Computed values

r2SCAN meta-GGA run on LaAl(PO4)2 [P-3] finished: cv at 298 K = 0.537 J g⁻¹ K⁻¹